Q: What does AM05 give for RbLiSe (P-6m2) (remark: doubtful)?
A: The directional harmonic mean hole mass ⟨1/m_h*⟩⁻¹ is 1.046 m0.

Task: estimate the TM result for Ta₃VW₂C₃ (P3m1).
Answer: calculated energy band gap 0.00 eV

Q: What does PET-MAD-S 1.6 (machine-learned potential) give for CsRbK4Te2H2 (I4/mmm) (-4.5% uniaxial strain along [110])?
A: The volume per atom is 32.1 A^3/atom.

Q: What does r2SCAN meta-GGA give for V₅Pt (Cmmm)?
A: The density is 9.286 g/cm³, the average nearest-neighbor distance is 2.558 angstrom, the lattice parameter along the a axis is 4.227 angstrom, the cell parameter along the b axis is 9.019 angstrom, the c is 4.219 angstrom and the mean Pt-site bond distance (CN = 8) is 2.618 angstrom.

Task: estimate the r2SCAN+SOC result for TiHfCN (Pmm2) (same cell size and shape as TiNbCN).
Answer: near-Fermi-level density of states (DOS, window half-width ≈ 0.2 eV) 0.563 states/eV per atom and mean magnitude of the group velocity on the Fermi surface 2.910 10⁵ m/s

Task: estimate the DFT-LDA result for HfTi₅C₃ (P31m) (remark: doubtful: it includes the strain energy of another functional's geometry).
Answer: enthalpy of formation -0.65 eV atom⁻¹

Q: What does PET-OMat-S (machine-learned potential) give for SrCa₃O₄ (Pm3̄m) (under biaxial strain of +3% in the (001) plane, other dimensions fixed)?
A: The strain-induced change in total energy is 18.34 meV per atom and the avg. in-plane stress (+ = tension) is 5.940 GPa.

Task: estimate the r2SCAN meta-GGA result for AgZn2GaSe4 (I-42m) (+1.2% uniaxial strain along [110]) (remark: without LO-TO splitting).
Answer: top zone-centre optical mode 248 cm-1

Q: What does r2SCAN meta-GGA give for In₇N₃As₃Sb (Imm2) (uniaxially strained by -1.6% along [001])?
A: The frequency of the lowest Γ-point optical mode (negative values denote imaginary frequencies) is 27.34 cm-1.

Task: estimate the OFR2 result for Ag₂SrO₂ (C2/c) (remark: doubtful).
Answer: directional harmonic mean hole mass ⟨1/m_h*⟩⁻¹ 0.516 m0

Task: estimate the r2SCAN+rVV10 result for CaZrP (P4/nmm).
Answer: enthalpy of formation -1.08 eV atom⁻¹

Q: What does r2SCAN meta-GGA give for K₂AuCl₄ (P4/mmm)?
A: The density is 3.344 g/cm³, the average nearest-neighbor distance is 2.667 angstrom, the lattice parameter along the a axis is 7.147 angstrom, the c is 4.053 angstrom and the average nearest-neighbor distance for chlorine atoms is 2.437 angstrom.

Task: estimate the WC result for Ni₃Sn (I4/mmm) (-3% isotropic strain within the (110) plane) (remark: without LO-TO splitting).
Answer: top zone-centre optical mode 265 cm-1

Task: estimate the r2SCAN+SOC result for Hf₂Ti₂CN₃ (P3m1).
Answer: volume per atom 10.8 A^3/atom

Task: estimate the HSE06 hybrid DFT result for ScTiN (P-6m2).
Answer: frequency of the lowest Γ-point optical mode (negative values denote imaginary frequencies) 102.0 cm-1

Task: estimate the PET-OMat-S (machine-learned potential) result for Al₂NP (P3m1) (+0.8% isotropic strain within the (112̄0) plane) (remark: without LO-TO splitting).
Answer: top zone-centre optical mode 618 cm-1